Simulation summary

- amorphous Si3N4 film surface with NH2 and NH site densities of 4.3 and 4.3 nm⁻², respectively, reaction N-H* + MoO2(acac)2 → N-MoO(OH)(acac)2* (MoO2(acac)2 = bis(acetylacetonato)dioxomolybdenum), A = 2.33 nm² per cell: rev-vdW-DF2//r²SCAN+rVV10 (remark: not checked against measurements; its edge-sharing tetrahedra may be unusually reactive; one patch of a glass that a learned potential made; the slab has a lower form) reaction energy (from the separated reactants to the adsorbed products, with the surface annealed) -0.57 eV
- non-crystalline HfSiO4, reaction Si-O + H2O → Si-OH + H-O of one molecule with one Si-O bond, at one 1.59 Å bond between the attacked Si (bonded to 4 O) and the leaving O (bonded to 1 Si and 1 Hf, bond angle 117°), selected for its low transition state: r²SCAN on r²SCAN+rVV10 geometries (remark: the same calculation in r2SCAN+rVV10 missed its lab check on reaction energies; a learned potential made the glass; other bonds change too; the search is unsure in glasses with a metal; the attacked bond doesn't fully break) reaction energy (from the free gas and the empty glass, negative if favourable) -0.24 eV
- the reaction MoO(OH)* + H* → MoO* + H2O* on Si-terminated hexagonal MoSi2(10-11): RPBE//rev-vdW-DF2 (remark: this method puts whole depositions too far uphill) reaction energy (each species adsorbed separately) 1.24 eV
- bare Ru(0001) slab, reaction FC6H4NH2 → C6H5FN* + H* (by N-H scission), A = 1.01 nm² per cell: RPBE//r²SCAN+rVV10 (remark: not checked against measurements) reaction energy (from the separated reactants to the adsorbed products, with the surface annealed) -0.65 eV
- amorphous SiO2 with 4.1 OH per nm², reaction O-H* + HfCp(NMe2)3 → O-Hf(C5H5)(NMe2)2* + HNMe2 (HfCp(NMe2)3 = (cyclopentadienyl)tris(dimethylamido)hafnium) at a full inhibitor layer of 1,2,4-triazole (bound by triazole + OH* → C2H2N3* + H2O; 3.4 per nm²), 1.45 nm² cell: r²SCAN+rVV10 (remark: not checked against measurements; a spectator ligand has slipped on or left its metal; one patch of a glass that a learned potential made; the slab has a lower form) reaction energy (from the separated reactants to the adsorbed products) 0.16 eV
- reaction MoCp2Cl* → MoCpCl* + (Cp)* on Mo(110): rev-vdW-DF2 (remark: this method puts whole depositions too far uphill) reaction energy (each species adsorbed separately) -0.42 eV
- the reaction Ti(N(CH3)2)2Cp(NH)* → Ti(N(CH3)2)2CpN* + H* on N/Ti-terminated TiN(100): RPBE//rev-vdW-DF2 (remark: this method puts whole depositions too far uphill) reaction energy (each species adsorbed separately) 0.77 eV
- bare Cu(111) slab, reaction 2 C6H5S* → (C6H5S)2 at a full inhibitor layer of benzenethiol (bound by PhSH → C6H5S* + ½ H2; 5.4 per nm²), A = 1.48 nm² per cell: RPBE//r²SCAN+rVV10 (remark: r2SCAN+rVV10 missed its lab check on layers' densities and losses) reaction energy (to the separated products) -2.46 eV